Q: What does DD-PBE0 on r2SCAN geometries give for interstitially incorporated Rh in amorphous LaAlO₃ (charge state 0, averaged over cells) (remark: not checked against measurements; a learned potential made the glass)?
A: The barrier to diffuse 10 Å from its lowest-energy site is 1.73 eV.

Task: estimate the r2SCAN+rVV10 on r2SCAN geometries result for an extra Mo atom in densified amorphous SiO₂ (charge state +1, averaged over cells) (remark: not checked against measurements; the glass is a bond-switching model; an electronic state is unsure).
Answer: barrier to diffuse 10 Å from its lowest-energy site 1.34 eV

Q: What does PBEsol on r2SCAN geometries give for an interstitial Ge atom in hydrogenated amorphous silicon containing 10 at.% hydrogen (charge state 0, averaged over cells) (remark: not checked against measurements; a learned potential made the glass; a saddle is unconfirmed; may be too low, as a lower state was found)?
A: The barrier to diffuse 10 Å from its lowest-energy site is 2.16 eV.

Task: estimate the HSE06 on r2SCAN geometries result for interstitially incorporated Sr in amorphous Si₂N₂O (charge state 0, averaged over cells) (remark: not checked against measurements; a learned potential made the glass; the guest binds to a flaw of the glass in some cells; a lower path may be missing; the glass settles at the lowest site, which raises the barrier).
Answer: barrier to diffuse 10 Å from its lowest-energy site 4.26 eV